Al$_{3}$Ru$_{2}$ (space group I4/mmm), disorder due to antisite defects, long-range order parameter S = 0.00, with 1 fully ordered and 0 fully disordered
functional: PBEsol
remark: the lattice partly rebuilt itself on relaxing; a cell changed shape, which a film might not allow
shortest distance from Ru to the nearest Ru: 2.52 Å
shortest distance from Ru to the nearest Al: 2.35 Å
shortest distance from Al to the nearest Al: 2.44 Å

Cu at the bcc Mo Σ11 (332)[1$\bar{1}$0] symmetric tilt boundary, one impurity atom per 0.93 nm²
functional: RPBE
remark: the same calculation in r2SCAN missed its lab check
segregation energy from a substitutional site in bulk Mo (negative if bound) (most stable site): -0.89 eV

surface-hydroxylated m-HfO$_{2}$($\bar{1}$11) (2.3 OH_t and 2.3 OH_br per nm²), O atom (in C9H21HfO3; bonded to C and Hf) of the adsorbed product of the step O-H* + Hf(OiPr)4 → O-Hf(OiPr)3* + iPrOH, coverage = 0.76/nm2
functional: PBEsol ΔSCF on r2SCAN+rVV10 geometries
remark: not checked against measurements; the product may have lower forms
core-level O 1s binding-energy shift (relative to O bonded to C and Hf in gaseous Hf(OiPr)4): -0.02 eV

splitting of chemisorbed SiCl$_{2}$I$_{2}$ into adsorbed SiCl$_{2}$I and an iodine adatom on Si-terminated C54-type TiSi$_{2}$(111)
functional: rev-vdW-DF2
remark: not checked against measurements
reaction energy (each species adsorbed separately): -1.19 eV

β-Si$_{3}$N$_{4}$(0001) with 6.0 OH/nm² and 6.0 NH/nm², reaction N-H* + MoOF4 → N-MoOF3* + HF, cell footprint 1.50 nm²
functional: r2SCAN+rVV10
remark: the slab has a lower form
Bader charge of the reacting N atom at the transition state: -2.14 e
Bader charge of the reacting H atom at the transition state: 0.68 e
Bader charge of the reacting Mo atom at the transition state: 2.90 e
Bader charge of the reacting F atom at the transition state: -0.77 e

clean α-Al$_{2}$O$_{3}$(0001) slab, O atom (bonded to C, and to Al of the surface) of intact adsorbed EtCOOH, coverage = 0.73/nm2
functional: r2SCAN ΔSCF on r2SCAN+rVV10 geometries
remark: at best metastable, as a reacted form is lower; less sure, as electrons probably drifted into a level that the hole pulls down
core-level O 1s binding energy (from the vacuum level of the adsorbate-free surface, calibrated to one measured line): 539.41 eV
core-level O 1s binding-energy shift (relative to the substrate's own line): 4.07 eV
final-state (screening) part of the O 1s shift (relative to the substrate's own line): 0.80 eV

gas-phase reaction TeBr2 + NH3 → TeBr(NH2) + HBr
functional: transition-state theory on r2SCAN-D4//PBE0-D3(BJ)
remark: not checked against measurements; the barrier from the reactants' complex may be much higher
log10 of the rate per molecule in s⁻¹ under 100 Pa of the co-reactant (200 °C): -7.9
log10 of the rate per molecule in s⁻¹ under 100 Pa of the co-reactant (300 °C): -6.1
log10 of the rate per molecule in s⁻¹ under 100 Pa of the co-reactant (400 °C): -4.8

gaseous CrO2(OH)2, name: dihydroxodioxochromium
functional: ωB97M-V//ωB97X-D3(BJ)
remark: not checked against measurements; the double hybrid and the other functionals disagree
vertical ionization energy: 11.80 eV
adiabatic ionization energy: 11.10 eV

Cl-adsorbed AlN(10$\bar{1}$0) (θ = 6.5 Cl/nm², initially adsorbate-free surface), simulation cell with a 0.93 nm² cross-section parallel to the surface
functional: r2SCAN+rVV10
remark: a rebuilt layer, which a real surface needn't reach; from a provisional projection
mean Cl-Al ICOHP (added Cl bonded to 1 Al): -7.14 eV
mean Cl-Al bond order ICOBI (added Cl bonded to 1 Al): 0.83

gas-phase reaction MoCl3(OiPr)2 → MoCl2(OiPr)2 + Cl
functional: ωB97M(2)//PBE0-D3(BJ)
bond dissociation enthalpy at 298 K: 282.1 kJ/mol

homogeneous gas-phase protolytic reaction between GaF$_{3}$ and CH$_{3}$OH producing Ga(CH$_{3}$O)F$_{2}$ and HF
functional: ωB97X-D3(BJ)
Ga-O distance (new bond in the first product): 1.75 Å
Ga-O Mayer bond order (new bond in the first product): 1.18
Hirshfeld charge on the Ga in the first product: 0.77 e
H-F distance (new bond in the second product): 0.93 Å
H-F Mayer bond order (new bond in the second product): 0.97

HF-aided attack of water that breaks the Ge–Ge bond of the Ge cluster model Ge(GeH$_{3}$)(OH)$_{2}$-GeH$_{3}$ in the aqueous phase, 3 additional explicit water molecules, 1 M etchant, direct pathway without adduct formation
functional: r2SCAN-D4/SMD//B3LYP-D4
remark: this method missed its lab check
Gibbs energy of the reactant complex relative to the separated reactants (25 °C): 9.1 kJ/mol
Gibbs energy of the first transition state relative to the separated reactants (Ge-O forms, Ge-Ge breaks and 3 H transfers, 25 °C): 129.9 kJ/mol
Gibbs energy of the intermediate relative to the separated reactants (with the bond broken and a new group on the center, 25 °C): 122.6 kJ/mol
Gibbs energy of the second transition state relative to the separated reactants (2 H transfers, 25 °C): 125.9 kJ/mol
Gibbs energy of the product complex relative to the separated reactants (25 °C): 7.0 kJ/mol

Si–Lu pair (neutral atoms, isolated), in the lowest electronic state located
functional: scalar-relativistic r2SCAN
highest occupied orbital energy (1.2 Å apart): -3.77 eV
highest occupied orbital energy (1.3 Å apart): -3.84 eV
highest occupied orbital energy (1.4 Å apart): -3.92 eV
highest occupied orbital energy (1.5 Å apart): -4.00 eV
highest occupied orbital energy (1.6 Å apart): -4.10 eV
highest occupied orbital energy (1.8 Å apart): -4.36 eV

Ar–Sb pair (neutral atoms, isolated), state: lowest found, energy reference: free atoms
functional: scalar-relativistic ωB97M-V
remark: not checked against measurements
interaction energy (0.25 Å apart): 9559.0 eV
interaction energy (0.3 Å apart): 6368.9 eV
interaction energy (0.35 Å apart): 4304.0 eV
interaction energy (0.4 Å apart): 3025.6 eV
interaction energy (0.45 Å apart): 2201.3 eV
interaction energy (0.5 Å apart): 1650.3 eV

rocksalt-structured Al$_{0.75}$Sc$_{0.25}$N with substitutional Lu at a cation fraction of 4.17%, relaxed lattice parameters and positions (zero stress), one Al$_{34}$Sc$_{12}$Lu$_{2}$N$_{48}$ SQS, no configurational averaging
functional: r2SCAN+rVV10
mean Bader charge of Al: 2.52 e
mean Bader charge of Sc: 1.89 e
mean Bader charge of Lu: 1.94 e
mean Bader charge of N: -2.34 e

amorphous InZnO_x (In/Zn = 1/3), H atom (neighbours Zn at 1.67 Å (which has 3 O), Zn at 1.71 Å (4 O); nearest O at 2.44 and 2.55 Å) at interstitial H (charge -1; as H on metal; nearest metals Zn at 1.7 Å, Zn at 1.7 Å, Zn at 2.6 Å, Zn at 2.6 Å and Zn at 2.7 Å)
functional: r2SCAN
remark: such values missed their lab check, which had only other elements; a learned potential made the glass; usually not the lowest form at this charge
quadrupole coupling C_Q of ²H: 0.050 MHz
field-gradient asymmetry η: 0.52

initially clean Al(110) after adsorption of 26.7 H atoms per nm², simulation cell with a 0.90 nm² cross-section parallel to the surface
functional: RPBE//r2SCAN+rVV10
remark: a rebuilt layer, which a real surface needn't reach; r2SCAN+rVV10 missed its lab check on level shifts
work function: 3.32 eV
change in work function from the unmodified surface: -0.71 eV

RuSi (space group Pm$\bar{3}$m)
functional: PBEsol on rescaled r2SCAN geometries
remark: not checked against measurements
bulk ballistic conductance per area at 300 K (along [1-10]): 0.451 ×10¹⁵ S/m²

Si (space group Fd-3m), interstitial Cr at the Frank partial of interstitial type, Burgers vector 1/3⟨111⟩, line along ⟨110⟩, fault plane (111), core structure: 5/7 ring, with every atom fourfold, one defect per 15.4 Å of line
functional: r2SCAN
remark: this method missed its lab check
binding energy to the dislocation (positive if they attract, Fermi level 0.16 eV above the valence band): 0.38 eV
binding energy to the dislocation (positive if they attract, Fermi level 0.42 eV above the valence band): 0.63 eV

RuCpEt(CO)2 adsorbed on bare Cu2O(111), intact molecule, surface coverage 0.81 nm^-2
functional: r2SCAN+rVV10
remark: not checked against measurements; the surface is metastable, as it has a lower form
adsorption energy (negative if bound): -1.45 eV

zinc blende GaN with Mg on 16.7% of the cation sites and Zr on 16.7% of the cation sites, stress-free, one quasi-random Ga32Mg8Zr8N48 cell
functional: r2SCAN+rVV10
remark: not checked against measurements
lattice constant a: 4.606 Å

surface reaction Co(TMEDA)Cl$_{2}$(ads) + AlI$_{2}$(ads) → Co(TMEDA)Cl(ads) + AlClI$_{2}$(ads) on CoAl(110) with Al/Co termination, tmeda: tetramethylethylenediamine
functional: r2SCAN+rVV10//rev-vdW-DF2
remark: this method puts whole depositions too far uphill; the energy of spin polarization is rev-vdW-DF2's; a bond is so stretched that an adsorbate may be little more than its pieces; an adsorbate has partly split; the slab's lower magnetic state isn't used
reaction energy (each species adsorbed separately): -1.26 eV

gaseous ReO2H, name: hydridodioxorhenium
functional: ωB97M-V//ωB97X-D3(BJ)
remark: a ground state's spin is unsure
change in the cation's energy on relaxing from the neutral's geometry: -0.97 eV
change in the anion's energy on relaxing from the neutral's geometry: -0.07 eV

vacancy-compensated Ca-doped Hf$_{0.5}$Zr$_{0.5}$O$_{2}$ (monoclinic, P21/c) with 6.25% Ca on cation sites and 3.12% vacancies on O sites, relaxed lattice parameters and positions (zero stress), one Hf$_{15}$Zr$_{15}$Ca$_{2}$O$_{62}$ SQS, no configurational averaging
functional: HSE06 on r2SCAN+rVV10 geometries
remark: not checked against measurements
highest filled level relative to the polar Pca21 phase's (aligned at the anions): 0.00 eV
lowest empty level relative to the polar Pca21 phase's (aligned at the anions): 0.21 eV

the gas-phase dissociative ionization e⁻ + GeO → Ge + O⁺ + 2 e⁻
functional: ωB97M-V//ωB97X-D3(BJ)
remark: not checked against measurements; an atom's spin-orbit lowering may be too small
thermochemical threshold energy at 0 K: 20.41 eV

gas-phase ion-pair dissociation e⁻ + TaClBr$_{3}$ → TaClBr$_{2}$⁺ + Br⁻ + e⁻
functional: r2SCAN-D4//ωB97X-D3(BJ)
remark: not checked against measurements
thermochemical threshold energy at 0 K: 7.80 eV

clean (0001) surface of cobalt, tetrakis(dimethylamido)hafnium adsorbed on a full inhibitor layer of (dimethylamino)trimethylsilane (bound by SiMe3(NMe2) → SiC5H14N* + ½ H2; 2.0 per nm²), less one molecule per cell,, cell footprint 1.47 nm²
functional: r2SCAN+rVV10
shortest distance from the molecule's H to the surface's Co: 2.18 Å
height of the precursor's Hf above the undisturbed layer's top heavy atom: 0.0 Å
net Bader charge of the adsorbed molecule: -0.04 e

gaseous OsI2⁺, sextet, cation of: osmium diiodide
functional: ωB97M-V//ωB97X-D3(BJ)
remark: the doublet is spin-contaminated, so the true gap may differ much
electronic energy of the doublet relative to the sextet: 0.63 eV

aniline adsorbed on α-cristobalite SiO2(101) with 4.9 F per nm², intact molecule, surface coverage 0.61 nm^-2
functional: CCSD(T)-corrected RPA+rSE//r2SCAN+rVV10
remark: not checked against measurements
adsorption energy (negative if bound): -0.41 eV

Ga(OAc)$_{2}$⁺ + OAc + 2e⁻ channel in electron ionization of gas-phase Ga(OAc)$_{3}$
functional: B2GP-PLYP-D3(BJ)//ωB97X-D3(BJ)
remark: not checked against measurements
thermochemical threshold energy at 0 K: 11.05 eV

wurtzite ZnO with Mg on 16.7% of the cation sites, (0001) film at -2% biaxial strain, one quasi-random Zn40Mg8O48 cell, uniform polarization reversal through the layered hexagonal structure
functional: PBEsol
remark: the same calculation in r2SCAN+rVV10 missed its lab check; real films switch at far lower fields
intrinsic coercive field from the path's steepest slope (forward): 38.3 MV/cm
intrinsic coercive field from the path's steepest slope (backward): 37.9 MV/cm

amorphous In-Ga-Zn oxide (In:Ga:Zn = 1:1:4), O atom (bonded to 1 In, 1 Ga and 1 Zn; 3.09 Å from the defect) at an O vacancy (charge 0; the missing O was bonded to 1 In, 1 Ga and 1 Zn; nearest metals In at 1.1 Å, Zn at 1.8 Å, Ga at 2.9 Å, Zn at 3.1 Å and Zn at 3.3 Å)
functional: HSE06 on r2SCAN geometries
remark: such values missed their lab check; a learned potential made the glass
quadrupole coupling C_Q of ¹⁷O: 4.53 MHz